DFT results

Crystal, Symmetry, Case, Method, Result
MgZn7Se8, "F-43m, no. 216", "Sn at the Zn position, ordered alloy, Wyckoff position 4b, coordinated by 4 Se at an average distance of 2.47 Å", r2SCAN, "nearest-neighbor Sn-Se distance (charge state +2) 2.55 Å; Δr(Sn) from the lattice site, q = +2 0.02 Å"
MgZn3Se4, P-43m, "Sn on Mg's site, an ordered alloy", DD-RSH-CAM, "nearest-neighbor Sn-Se distance (charge state +2) 2.54 Å; Δr(Sn) from the lattice site, q = +2 0.01 Å; nearest-neighbor Sn-Se distance (charge state 0) 2.81 Å; Δr(Sn) from the lattice site, q = 0 0.05 Å"